Computed values

rVV10 predicts that Rh10NiPt in I4/mmm (remark: doubtful: it includes the strain energy of another functional's geometry) has a ΔH_mix relative to Rh5Pt (P4/mmm) and Rh5Ni (P4/mmm) of -6.682 meV atom⁻¹.